Simulation summary

1. Al1 In2 P2 Sb1 in P3m1: PET-OMAD-S (machine-learned potential) elastic stiffness constant C44 22.31 GPa, Poisson's ratio (Voigt–Reuss–Hill average) 0.319, empirical-model Hv 3.657 GPa, longitudinal wave velocity of the polycrystalline aggregate 4.434 km/s, transverse sound velocity v_t of the polycrystalline aggregate 2.284 km/s, Θ_D (elastic) 256.2 K
2. C1 Nb1 V1 in P3m1: PET-OMat-S (machine-learned potential) (remark: without LO-TO splitting) maximum zone-center phonon frequency (no LO-TO splitting) 614 cm⁻¹
3. L12 ScAl3 in Pm-3m, at 5 GPa: PBEsol (remark: without LO-TO splitting) maximum zone-center phonon frequency (no LO-TO splitting) 365 cm⁻¹
4. Al2 C2 Ti1 W3 in P3m1: SevenNet-l3i5 (machine-learned potential) arithmetic mean of the Voigt and Reuss shear moduli 63.33 GPa, Hill Young's modulus E_H 170.1 GPa, elastic stiffness constant C11 257.9 GPa, elastic stiffness constant C12 126.5 GPa, elastic stiffness constant C13 143.9 GPa, elastic stiffness constant C33 283.7 GPa
5. Hg1 Te1 in F-43m: PBEsol0 calculated band-gap energy 0.51 eV; vs observed: band gap 0.0 eV (300 K)
6. B1 SrSe, biaxially strained by -1.2% in the (001) plane: PBEsol density 4.737 g/cm^3, mean nearest-neighbour (NN) spacing 3.063 Å, minimum distance from Se to its nearest neighbors 3.063 Å, largest Se–ligand distance in the first coordination shell 3.111 Å, relative change in the (001) interplanar spacing 0.337 %; vs observed: unstrained SrSe (Fm-3m): density 4.54 g/cm³
7. C1 Ca1 S3 in R-3c: HSE06@PBE calculated band-gap energy 2.44 eV
8. L11 PtAg: r2SCAN density of electronic states g(E) within roughly 0.2 eV on either side of the Fermi level 0.385 states/eV per atom, average band velocity magnitude at E_F 8.858 10⁵ m/s